{"formula": "Cu₂IrIn", "sg": "P4/mmm", "xc": "r²SCAN", "reflectance (450 nm) [%]": 53, "reflectance (550 nm) [%]": 51, "reflectance (633 nm) [%]": 56, "reflectance (650 nm) [%]": 57}